Computed values

Task: estimate the an independent-particle absorption spectrum (r2SCAN, shifted to HSE06's gap) result for BaAl2O7B2 in R32, #155 (gap: HSE06, wavelength: 420, thickness: 500).
Answer: calculated offset of the absorption edge above Eg 0.41 eV, 420 nm refractive index 1.56 and optical birefringence at 420 nm 0.043

Q: What does an independent-particle absorption spectrum (r2SCAN, shifted to HSE06's gap) give for Zn2Te3O8 in C2/c, #15 (gap: HSE06, wavelength: 589, thickness: 500)?
A: The calculated offset of the absorption edge above Eg is 0.00 eV, the 589 nm refractive index is 2.03 and the optical birefringence at 589 nm is 0.152.

Q: What does an independent-particle absorption spectrum (r2SCAN+rVV10, shifted to HSE06's gap) give for AlCa3Sb3 in Pnma, #62?
A: The calculated offset of the absorption edge above Eg is 0.74 eV, the optical birefringence at 589 nm is 0.478 and the 589 nm refractive index is 4.30.

Task: estimate the an independent-particle absorption spectrum (r2SCAN, shifted to HSE06's gap) result for Bi2SeS2 in R-3m, #166.
Answer: calculated offset of the absorption edge above Eg 0.53 eV, optical birefringence at 589 nm 0.562 and 589 nm refractive index 4.35

Task: estimate the an independent-particle absorption spectrum (r2SCAN, shifted to HSE06's gap) result for Mo3Lu2O12 in Pbcn, #60.
Answer: calculated offset of the absorption edge above Eg 0.09 eV, optical birefringence at 589 nm 0.008 and 589 nm refractive index 1.83

Q: What does an independent-particle absorption spectrum (r2SCAN, shifted to HSE06's gap) give for BaGe2O5 in Pbam, #55?
A: The calculated offset of the absorption edge above Eg is 0.74 eV, the optical birefringence at 589 nm is 0.073 and the 589 nm refractive index is 1.96.

Task: estimate the an independent-particle absorption spectrum (r2SCAN, shifted to HSE06's gap) result for Na3Mg2SbS6 in C2/m (gap: HSE06, wavelength: 225, thickness: 500).
Answer: calculated offset of the absorption edge above Eg 0.24 eV, 225 nm refractive index 3.44 and optical birefringence at 225 nm 0.182

Q: What does an independent-particle absorption spectrum (r2SCAN, shifted to HSE06's gap) give for K3LuP2O8 in P-3, #147 (gap: HSE06, wavelength: 589, thickness: 500)?
A: The calculated offset of the absorption edge above Eg is 0.98 eV, the 589 nm refractive index is 1.62 and the optical birefringence at 589 nm is 0.008.

Task: estimate the an independent-particle absorption spectrum (r2SCAN+rVV10, shifted to HSE06's gap) result for ZnHgCa2S4 in I-42m, #121.
Answer: calculated offset of the absorption edge above Eg 0.16 eV, optical birefringence at 589 nm 0.091 and 589 nm refractive index 2.36

Q: What does an independent-particle absorption spectrum (r2SCAN, shifted to HSE06's gap) give for spinel ZnGa2O4 in Fd-3m (gap: HSE06, wavelength: 589, thickness: 500)?
A: The calculated offset of the absorption edge above Eg is 0.21 eV, the 589 nm refractive index is 1.90 and the optical birefringence at 589 nm is 0.000.
When ZnGa2O4 (Fd-3m) is measured, the refractive index is 1.948 (spinel, single crystal, at 600 nm, ellipsometry).

Task: estimate the an independent-particle absorption spectrum (r2SCAN+rVV10, shifted to HSE06's gap) result for RhAgRb2Br6 in P-3m1, #164.
Answer: calculated offset of the absorption edge above Eg 0.19 eV, optical birefringence at 589 nm 0.032 and 589 nm refractive index 2.15

Q: What does an independent-particle absorption spectrum (r2SCAN, shifted to HSE06's gap) give for Pt2KS3 in R-3m, #166 (gap: HSE06, wavelength: 1550, thickness: 500)?
A: The calculated offset of the absorption edge above Eg is 0.03 eV, the 1550 nm refractive index is 2.80 and the optical birefringence at 1550 nm is 0.636.

Q: What does an independent-particle absorption spectrum (r2SCAN, shifted to HSE06's gap) give for Bi2S3O12 in C2/c, #15?
A: The calculated offset of the absorption edge above Eg is 0.05 eV, the optical birefringence at 589 nm is 0.059 and the 589 nm refractive index is 1.77.

Task: estimate the an independent-particle absorption spectrum (r2SCAN, shifted to HSE06's gap) result for PbRbIO6 in P6322, #182 (gap: HSE06, wavelength: 589, thickness: 500).
Answer: calculated offset of the absorption edge above Eg 0.85 eV, 589 nm refractive index 1.84 and optical birefringence at 589 nm 0.117

Q: What does an independent-particle absorption spectrum (r2SCAN, shifted to HSE06's gap) give for TiBaOF4 in Pbcm, #57 (gap: HSE06, wavelength: 589, thickness: 500)?
A: The calculated offset of the absorption edge above Eg is 0.00 eV, the 589 nm refractive index is 1.74 and the optical birefringence at 589 nm is 0.124.

Q: What does an independent-particle absorption spectrum (r2SCAN, shifted to HSE06's gap) give for Cu2CdSiTe2S2 in Fmm2 (gap: HSE06, wavelength: 589, thickness: 500)?
A: The calculated offset of the absorption edge above Eg is 0.37 eV, the 589 nm refractive index is 3.09 and the optical birefringence at 589 nm is 0.236.

Task: estimate the an independent-particle absorption spectrum (r2SCAN, shifted to HSE06's gap) result for ZnMg2Te3 in Cc, #9.
Answer: calculated offset of the absorption edge above Eg 0.04 eV, optical birefringence at 589 nm 0.012 and 589 nm refractive index 2.59

Task: estimate the an independent-particle absorption spectrum (r2SCAN, shifted to HSE06's gap) result for Hg2GeSiP4 in I-4, #82 (gap: HSE06, wavelength: 589, thickness: 500).
Answer: calculated offset of the absorption edge above Eg 0.24 eV, 589 nm refractive index 4.24 and optical birefringence at 589 nm 0.085

Q: What does an independent-particle absorption spectrum (r2SCAN, shifted to HSE06's gap) give for InAlS2 in P3m1?
A: The calculated offset of the absorption edge above Eg is 0.35 eV, the optical birefringence at 589 nm is 0.839 and the 589 nm refractive index is 3.38.

Task: estimate the an independent-particle absorption spectrum (r2SCAN, shifted to HSE06's gap) result for Al2Cu2Se3S in C2, #5.
Answer: calculated offset of the absorption edge above Eg 0.18 eV

Task: estimate the an independent-particle absorption spectrum (r2SCAN, shifted to HSE06's gap) result for Zn8Te7Se in P-42m.
Answer: calculated offset of the absorption edge above Eg 0.04 eV

Q: What does an independent-particle absorption spectrum (r2SCAN, shifted to HSE06's gap) give for Bi4O7 in P-1?
A: The calculated offset of the absorption edge above Eg is 0.21 eV, the optical birefringence at 589 nm is 0.132 and the 589 nm refractive index is 2.50.

Q: What does an independent-particle absorption spectrum (r2SCAN, shifted to HSE06's gap) give for orthorhombic W3Y2O12?
A: The calculated offset of the absorption edge above Eg is 0.10 eV, the optical birefringence at 589 nm is 0.006 and the 589 nm refractive index is 1.72.

Q: What does r2SCAN+U give for Mo4Gd2O15 in P21/c, #14 (gap: own, wavelength: 589, thickness: 30)?
A: The calculated offset of the absorption edge above Eg is 0.16 eV, the calculated Kane parameter Ep for the transition across the lowest direct bandgap is 0.00 eV, the 589 nm refractive index is 2.17 and the optical birefringence at 589 nm is 0.075.

Task: estimate the r²SCAN result for PbBaO3 in Imma, #74 (gap: own, wavelength: 589, thickness: 500).
Answer: calculated offset of the absorption edge above Eg 0.68 eV, calculated Kane parameter Ep for the transition across the lowest direct bandgap 0.00 eV, 589 nm refractive index 2.79 and optical birefringence at 589 nm 0.138

Q: What does an independent-particle absorption spectrum (r2SCAN+rVV10, shifted to G0W0's gap) give for BeAg2SiS4 in I-4, #82 (gap: G0W0, wavelength: 248, thickness: 500)?
A: The calculated offset of the absorption edge above Eg is 0.31 eV, the 248 nm refractive index is 3.09 and the optical birefringence at 248 nm is 0.195.

Task: estimate the an independent-particle absorption spectrum (r2SCAN+rVV10, shifted to HSE06's gap) result for NbLiCs2Se4 in Fddd, #70.
Answer: calculated offset of the absorption edge above Eg 0.25 eV, optical birefringence at 589 nm 0.113 and 589 nm refractive index 2.32

Task: estimate the an independent-particle absorption spectrum (r2SCAN+rVV10, shifted to HSE06's gap) result for RhAgRb2Cl6 in P-3m1, #164.
Answer: calculated offset of the absorption edge above Eg 0.25 eV, optical birefringence at 589 nm 0.033 and 589 nm refractive index 1.92

Task: estimate the an independent-particle absorption spectrum (r2SCAN, shifted to HSE06's gap) result for Sn2OF5 in C2/m, #12.
Answer: calculated offset of the absorption edge above Eg 0.62 eV, optical birefringence at 589 nm 0.066 and 589 nm refractive index 1.71

Task: estimate the an independent-particle absorption spectrum (r2SCAN, shifted to HSE06's gap) result for Ga2Ca5As6 in Pbam, #55 (gap: HSE06, wavelength: 1100, thickness: 500).
Answer: calculated offset of the absorption edge above Eg 0.62 eV, 1100 nm refractive index 3.40 and optical birefringence at 1100 nm 0.361

Task: estimate the an independent-particle absorption spectrum (r2SCAN, shifted to HSE06's gap) result for Cd2CaSrO4 in Cmmm, #65.
Answer: calculated offset of the absorption edge above Eg 0.65 eV, optical birefringence at 589 nm 0.014 and 589 nm refractive index 2.29

Q: What does an independent-particle absorption spectrum (r2SCAN, shifted to HSE06's gap) give for fergusonite NbGdO4?
A: The calculated offset of the absorption edge above Eg is 0.13 eV.